{"compound": "low-density a-InGaZnO4 model with ρ = 5.53 g·cm⁻³", "system": "O atom (neighbours Ga at 1.86 Å (which has 5 O), Zn at 2.08 Å (5 O), In at 2.25 Å (5 O); 3.36 Å from the defect) at an O vacancy with one H 3.2 Å away (charge -1; as H on metal; the missing O was bonded to 3 In and 1 Ga; the metals nearest to the vacant site are Zn at 1.4 Å, In at 1.8 Å, In at 2.3 Å, Ga at 3.0 Å and Ga at 3.5 Å)", "method": "r2SCAN", "remark": "not checked against measurements; a learned potential made the glass; metals trap two of the electrons, and in HSE06 such forms are almost never as stable as charge +1; includes a lasting rearrangement of the glass; without the cell's charged background, about 0.2 eV higher per unit of positive charge; with the core hole its sign may differ", "initial-state O 1s binding-energy shift (relative to its element's mean in the defect-free film) [eV]": -1.00, "initial-state O 1s binding-energy shift (relative to the same atom without the defect) [eV]": -0.99}
{"compound": "corundum (aluminum(III) oxide)", "system": "Al-site Sc, charge state q = 0", "method": "PBEsol (partly with r2SCAN force constants) + T-matrix", "remark": "not checked against measurements", "lowest resonant phonon-scattering frequency (sharp or broad, from the scattering phase shifts) [THz]": 7.1}
{"compound": "bixbyite diindium trioxide", "system": "indium–oxygen divacancy, In site with O coordination number 6 and average bond distance 2.19 Å, supercell moment 1 μB for charge 0, 0 μB for charge -1", "method": "HISS", "remark": "one charge is never the lowest (negative U); such barriers missed their lab check, and real ones can be far lower", "classical capture barrier from the configuration-coordinate curves (electron capture at charge 0) [eV]": 0.01, "Marcus capture barrier (electron capture at charge 0) [eV]": 0.02}
{"compound": "model 3 of SiO2 on polar 4H-SiC surfaces", "system": "Si atom (bonded to 4 C at 1.87 to 1.90 Å; 5.8 Å from the defect's centre; 6.4 Å into the 4H-SiC from the interface at the C face (000-1) of 4H-SiC) at interstitial H (charge +1; 4.5 Å into the 4H-SiC from the interface at the Si face (0001) of 4H-SiC) in a stack", "method": "PBEsol ΔSCF on HSE06 geometries", "remark": "atoms' shifts narrowly missed their lab check; one small model of the interface; the frozen core made Si's shifts 12% too large in test molecules", "core-level Si 2p binding-energy shift (relative to the mean line inside the 4H-SiC without the defect) [eV]": 0.24, "initial-state part of the Si 2p shift (relative to the mean line inside the 4H-SiC without the defect) [eV]": 0.24, "final-state (screening) part of the Si 2p shift (relative to the mean line inside the 4H-SiC without the defect) [eV]": 0.00}
{"compound": "amorphous multicomponent oxide with In, Ga and Zn cations in a mole ratio of 1:3:6", "system": "Zn atom (with a share of the trapped electrons; neighbours O at 1.95, 2.06 and 2.10 Å; nearest metal Zn at 2.42 Å; 2.85 Å from the defect) at interstitial H (charge -1; as a hydroxyl; nearest metals Zn at 2.6 Å, Zn at 2.7 Å, Zn at 2.9 Å, Ga at 3.0 Å and In at 3.2 Å)", "method": "r2SCAN", "remark": "not checked against measurements; a learned potential made the glass; it may ionize in a larger cell; metals trap two of the electrons, and in HSE06 such forms are almost never as stable as charge +1; without the cell's charged background, about 0.2 eV higher per unit of positive charge; with the core hole its sign may differ", "initial-state Zn 1s binding-energy shift (relative to its element's mean in the defect-free film) [eV]": 0.63, "initial-state Zn 1s binding-energy shift (relative to the same atom without the defect) [eV]": 0.54}
{"compound": "N on O's site with added H near the interface of amorphous SiO2 on amorphous InGaZnO4", "system": "6.3 Å into the amorphous InGaZnO4 from interface 2", "method": "HSE06", "remark": "one site in one model; not checked against measurements", "binding energy (positive if bound) relative to a free H atom (charge 0 before and after) [eV]": 4.34, "binding energy (positive if bound) relative to a free H atom (Fermi level at the CBM of amorphous InGaZnO4) [eV]": 3.80}
{"compound": "Ir(hfac)(CO)2 adsorbed on Ir(111) precovered with 11.2 Al per nm²", "system": "1.61 nm² cell, hfac: hexafluoroacetylacetonate", "method": "r2SCAN+rVV10//rev-vdW-DF2", "remark": "the same calculation in rev-vdW-DF2 missed its lab check on clean surfaces; the surface itself rearranges; it may split as it lands; the search may have missed a lower arrangement of the layer", "adsorption energy (negative if bound) [eV]": -6.49}
{"compound": "Cd–Te bond cleavage in Cd(OH)(H2O)2-TeH (a cluster model of CdTe) by HBr in aqueous solution", "system": "via initial addition of the incoming ligand to the metal, 1 M etchant as a preformed complex, 3 added explicit waters", "method": "PBE0-D3(BJ)/SMD//B3LYP-D4", "remark": "this method missed its lab check; the change with temperature is unreliable; the metal has fewer neighbors than in many solids, so may react far more easily than its film; the metal may hold too few waters; ωB97M-V's barriers on metals are below measured ones", "log10 of the Eyring rate per bond in s⁻¹ (80 °C, 1 mol/L of preassociated etchant)": 3.9}
{"compound": "4H-SiC", "space_group": "P63mc", "system": "Ge on Si's site next to O on C's site, 4H polytype, charge +2, on the C site with 4 Si at 1.88 to 1.90 Å and the Si site with 4 C at 1.89 to 1.90 Å, atom: C with 3 Si at 1.88 to 1.92 Å and 1 Ge at 1.90 Å, 1.9 Å from the defect", "method": "HSE06 ΔSCF on r2SCAN geometries", "remark": "such values missed their lab check", "core-level C 1s binding-energy shift (relative to the same site in the perfect crystal) [eV]": 1.14, "core-level C 1s binding-energy shift (relative to the mean over C's sites in the perfect crystal) [eV]": 1.17}
{"compound": "gas-phase reaction WHCl4 + H2 → WH2Cl3 + HCl", "method": "ωB97M-V//ωB97X-D3(BJ) (ωB97X-V for some structures)", "Eckart tunneling factor at the highest transition state (100 °C)": 1.5, "Eckart tunneling factor at the highest transition state (200 °C)": 1.3, "Eckart tunneling factor at the highest transition state (300 °C)": 1.2, "Eckart tunneling factor at the highest transition state (400 °C)": 1.1}
{"compound": "layered hexagonal Zn0.67Mg0.33O (flatness imposed) with an Se content of 8.33% on the anion sublattice", "system": "zero stress, one Zn32Mg16O44Se4 special quasirandom structure (SQS)", "method": "r2SCAN+rVV10", "remark": "not checked against measurements", "energy relative to the wurtzite phase [meV per formula unit]": 107.3}
{"compound": "a 5-atom Mn cluster on α-cristobalite SiO2(101) with 4.9 F per nm²", "system": "lowest flat-lying form", "method": "r2SCAN+rVV10", "remark": "the flat form may be barely stable, or a saddle; the flat form isn't level", "shortest Mn-Mn distance within the cluster [Å]": 2.53, "shortest distance to a surface O atom [Å]": 2.53, "net Bader charge on the cluster [e]": 0.24, "net Hirshfeld spin moment on the cluster [μB]": 5.0, "adhesion energy against the free cluster frozen in this shape (positive if bound) [eV]": 0.63}